Q: What does RPBE//rev-vdW-DF2 give for Ir(CH2CHCH2)(CO)3* + O* → Ir(CH2CCH2)(CO)3* + OH* on Ir(111) (remark: this method puts whole depositions too far uphill; a bond is so stretched that an adsorbate may be little more than its pieces; a ligand is bound by another atom than usual)?
A: The energy change of the surface reaction, each species adsorbed on its own is 0.02 eV.

Q: What does RPBE//rev-vdW-DF2 give for the reaction C2* → 2 C* on Ru/Si-terminated CsCl-type RuSi(110) (remark: not checked against measurements)?
A: The energy change of the surface reaction, each species adsorbed on its own is 0.55 eV.

Q: What does rev-vdW-DF2 give for CH2CH2CHC* → CHCH2CHC* + H* on Rh(211) (remark: not checked against measurements)?
A: The energy change of the surface reaction, each species adsorbed on its own is -0.15 eV.

Q: What does rev-vdW-DF2 give for the reaction cyclo[C(CH2CH)CH(O)CHCHCHCH]* + O* → cyclo[C(CHCH)CH(O)CHCHCHCH]* + OH* on Ru(10-11) (remark: not checked against measurements)?
A: The energy change of the surface reaction, each species adsorbed on its own is 0.00 eV.

Task: estimate the RPBE//rev-vdW-DF2 result for the reaction Al(EtCp)I* → Al(EtCp)* + I* on Al/Ir-terminated IrAl(110) (remark: this method puts whole depositions too far uphill).
Answer: energy change of the surface reaction, each species adsorbed on its own -0.75 eV

Task: estimate the rev-vdW-DF2 result for the reaction Al(N(CH3)2)Cl* → Al(N(CH3)2)* + Cl* on Al/Ni-terminated NiAl(110) (remark: this method puts whole depositions too far uphill).
Answer: energy change of the surface reaction, each species adsorbed on its own 0.96 eV

Task: estimate the rev-vdW-DF2 result for the reaction Ni(dmap)* + H* → Ni* + Hdmap* on Ni(111) (Hdmap: 1-dimethylamino-2-propanol, dmap: 1-dimethylamino-2-propoxide) (remark: this method puts whole depositions too far uphill).
Answer: energy change of the surface reaction, each species adsorbed on its own 1.15 eV

Q: What does RPBE//rev-vdW-DF2 give for the reaction Mo(NH3)Br4* → MoBr4* + NH3* on Mo/N-terminated β-Mo2N(001) (remark: this method puts whole depositions too far uphill; the program warned about an electronic state)?
A: The energy change of the surface reaction, each species adsorbed on its own is -0.35 eV.

Task: estimate the r2SCAN+rVV10 result for the reaction O-H* + Zr(NMe2)4 → O-Zr(NMe2)3* + HNMe2 (with further changes of bonds; Zr(NMe2)4 = tetrakis(dimethylamido)zirconium) on amorphous SiO2 with 4.1 OH/nm² (in-plane cell area 1.45 nm²) (remark: not checked against measurements; one patch of a glass that a learned potential made; other bonds change too; the slab has a lower form).
Answer: ΔE_r for forming the adsorbed products from the non-interacting reactants -3.31 eV, ΔE, separated reactants → separated products -2.03 eV and energy cost of desorbing the volatile by-product 1.28 eV

Q: What does r2SCAN+rVV10//rev-vdW-DF2 give for CHC(O)O* → CC(O)O* + H* on Mo(321) (remark: not checked against measurements)?
A: The energy change of the surface reaction, each species adsorbed on its own is -0.59 eV.

Task: estimate the optB88-vdW//rev-vdW-DF2 result for SiCl2N(C(CH3)(NCH3))(CH3)* → Me-amd* + SiCl2* on Si-terminated IrSi(011) (b < a < c) (Me-amd: N,N'-dimethylacetamidinate) (remark: not checked against measurements).
Answer: energy change of the surface reaction, each species adsorbed on its own -0.16 eV

Q: What does optB88-vdW//rev-vdW-DF2 give for *SiBrCl3 → *SiBrCl2 + *Cl on t-WSi2(112) (tetragonal phase, Si-terminated) (remark: not checked against measurements)?
A: The energy change of the surface reaction, each species adsorbed on its own is -1.55 eV.

Q: What does r2SCAN+rVV10 give for the etch step *Ga + *OH + HF(g) + H2O(g) → *Ga-F + H2O(g) + H2O(g) (HF turning OH into H2O, with H2O as the proton's relay) on GaN(0001), with OH on three in four of the top Ga atoms and H2O on the rest (1.05 nm² cell) (remark: not checked against measurements; the polar slab has an unscreened field; the surface is metastable, as it has a lower form)?
A: The E_rxn, isolated reactants to isolated products is -0.26 eV, the ΔE (separated reactants → separated products, best site) is -0.35 eV, the reaction energy from the separated reactants to the adsorbed products, before desorption is -1.10 eV and the combined desorption energy of the two gas-phase products is 0.84 eV.

Task: estimate the ωB97M-V//r2SCAN+rVV10 result for the reaction [C2H5O]* + MoO2Cl2 → Cl* + [C2H5O]MoO2Cl at a full inhibitor layer of ethanol (bound by EtOH + OH* → C2H5O* + H2O; 4.7 per nm²), less one molecule per cell, on amorphous Ta2O5 with 4.7 OH/nm² (in-plane cell area 1.27 nm²) (remark: not checked against measurements; in the adsorbed product the ligand only bridges to the surface; one patch of a glass that a learned potential made; the slab has a lower form).
Answer: ΔE_r for forming the adsorbed products from the non-interacting reactants -0.87 eV

Q: What does r2SCAN+rVV10//rev-vdW-DF2 give for the reaction Rh(Me-amd)(CO)2* + H* → Rh(CO)2* + HMe-amd* on Al/Rh-terminated RhAl(110) (HMe-amd: N,N'-dimethylacetamidine, Me-amd: N,N'-dimethylacetamidinate) (remark: this method puts whole depositions too far uphill)?
A: The energy change of the surface reaction, each species adsorbed on its own is -0.18 eV.

Task: estimate the r2SCAN+rVV10//rev-vdW-DF2 result for splitting of CHCN* into co-products CH* and CN* on the (0001) face of cobalt (remark: not checked against measurements).
Answer: energy change of the surface reaction, each species adsorbed on its own -0.04 eV